{"formula": "wurtzite aluminum nitride", "sg": "P63mc", "case": "beryllium atom occupying an aluminum lattice site (Be_{Al}), charge 0, spin 1/2, about C3v symmetry, nucleus: Al with 4 N at 1.88 to 1.91 Å, 3.75 Å from the atom with the most spin, mean of 6 alike", "xc": "DD-PBE0 on HSE06 geometries", "remark": "the isotropic part lacks core polarization", "isotropic ²⁷Al hyperfine coupling a [MHz]": -0.87, "axial ²⁷Al hyperfine coupling b (A∥ = a + 2b) [MHz]": 0.35}
{"formula": "sapphire (Al2O3)", "case": "Bi at the Al position, charge -1, spin 1/2, about C3 symmetry, nucleus: Al with 6 O at 1.88 to 1.99 Å, 3.2 Å from the atom with the most spin", "xc": "DFT-HSE06", "remark": "the isotropic part lacks core polarization", "isotropic ²⁷Al hyperfine coupling a [MHz]": 0.45, "axial ²⁷Al hyperfine coupling b (A∥ = a + 2b) [MHz]": 2.15}